Simulation summary

- K₂Na₂PoS (No. 129): r²SCAN enthalpy of formation -1.16 eV atom⁻¹
- LaGe4C4 (P-6m2): PET-OMAD-S (machine-learned potential) enthalpy of formation 0.73 eV atom⁻¹